First-principles data

compound; space group; system; method; calculated band gap Eg [eV]
ordered GaP0.5As0.25Sb0.25; Pm, no. 6; -; PBE+D3(BJ); 0.00
GaAlN2; P3m1; +1% uniaxial strain along [1-100]; PW91; 2.86